crystal  space group  theory  shear elastic modulus [GPa]  elastic modulus [GPa]
CaAl2S3  C2/m  DFT (r2SCAN)  17  46